[HSE06] InAlP2 [P-4m2, #115], point defect Pt_i, with the pure elements as reservoirs (remark: a lower state may be missing; a hybrid suits this metal reservoir poorly; not checked against measurements): formation energy ΔE_f with the Fermi level at the center of the bandgap = 1.00 eV, defect charge state q (E_F at midgap) = 0.00 e, defect formation energy at the valence band maximum (q = +1) = 0.52 eV, defect formation energy at the valence band maximum (q = 0) = 1.00 eV
[rev-vdW-DF2 with HSE06 band edges] rhombohedral Bi2Se3 [R-3m, #166], point defect K_i, with the pure elements as reservoirs (remark: a lower state may be missing; not converged with the cell's size; not checked against measurements): formation energy ΔE_f with the Fermi level at the center of the bandgap = -0.94 eV, defect charge state q (E_F at midgap) = 1 e
[HSE06] 1T-HfS2, point defect Ca_Hf, with the pure elements as reservoirs (remark: a hybrid suits this metal reservoir poorly; not checked against measurements): formation energy ΔE_f with the Fermi level at the center of the bandgap = 2.49 eV, defect charge state q (E_F at midgap) = -2 e, defect formation energy at the valence band maximum (q = 0) = 3.93 eV, defect formation energy at the valence band maximum (q = -2) = 4.36 eV
[r²SCAN with HSE06 band edges] HfZrO4 [P-1, #2], point defect Re_Hf, an ordered alloy, with the pure elements as reservoirs (remark: not checked against measurements): formation energy ΔE_f with the Fermi level at the center of the bandgap = 7.54 eV, defect charge state q (E_F at midgap) = 1 e
[r²SCAN+rVV10 with HSE06 band edges] galena (PbS) [Fm-3m, #225], point defect Cu_Pb, with the pure elements as reservoirs (remark: not checked against measurements): formation energy ΔE_f with the Fermi level at the center of the bandgap = 1.24 eV, defect charge state q (E_F at midgap) = -1 e
[HSE06] InAl3As4 [P-43m, #215], point defect Ta_Al, an ordered alloy, with the pure elements as reservoirs (remark: a hybrid suits this metal reservoir poorly; not checked against measurements): formation energy ΔE_f with the Fermi level at the center of the bandgap = 2.69 eV, defect charge state q (E_F at midgap) = 0.00 e, defect formation energy at the valence band maximum (q = +2) = 1.29 eV, defect formation energy at the valence band maximum (q = +1) = 1.66 eV, defect formation energy at the valence band maximum (q = 0) = 2.69 eV, defect formation energy at the valence band maximum (q = -1) = 4.83 eV
[HSE06] wurtzite BeO [P63mc, #186], point defect Au_i, with the pure elements as reservoirs (remark: a lower state may be missing; not checked against measurements): formation energy ΔE_f with the Fermi level at the center of the bandgap = 12.38 eV, defect charge state q (E_F at midgap) = 1 e, defect formation energy at the valence band maximum (q = +4) = 4.99 eV, defect formation energy at the valence band maximum (q = +3) = 5.02 eV, defect formation energy at the valence band maximum (q = +2) = 5.88 eV, defect formation energy at the valence band maximum (q = +1) = 7.60 eV
[HSE06] MgZnSe2 [P-4m2, #115], point defect Mn_Mg, an ordered alloy, with the pure elements as reservoirs (remark: a hybrid suits this metal reservoir poorly; not checked against measurements): formation energy ΔE_f with the Fermi level at the center of the bandgap = 0.17 eV, defect charge state q (E_F at midgap) = 0.00 e, defect formation energy at the valence band maximum (q = +1) = 0.16 eV, defect formation energy at the valence band maximum (q = 0) = 0.17 eV
[HSE06] Mg3CdTe4 [P-43m, #215], point defect Zn_Mg, an ordered alloy, with the pure elements as reservoirs (remark: not checked against measurements): formation energy ΔE_f with the Fermi level at the center of the bandgap = 0.88 eV, defect charge state q (E_F at midgap) = 0.00 e, defect formation energy at the valence band maximum (q = 0) = 0.88 eV
[rev-vdW-DF2 with HSE06 band edges] Ga3AlP4 [P-43m, #215], point defect Mo_Ga, an ordered alloy, with the pure elements as reservoirs (remark: not checked against measurements): formation energy ΔE_f with the Fermi level at the center of the bandgap = 2.65 eV, defect charge state q (E_F at midgap) = 0.00 e
[HSE06] luzonite Ga3AlAs4 [P-43m, #215], point defect Cl_i, an ordered alloy, with the pure elements as reservoirs (remark: a lower state may be missing; not checked against measurements): formation energy ΔE_f with the Fermi level at the center of the bandgap = 1.87 eV, defect charge state q (E_F at midgap) = 1 e, defect formation energy at the valence band maximum (q = +1) = 1.03 eV, defect formation energy at the valence band maximum (q = -1) = 3.03 eV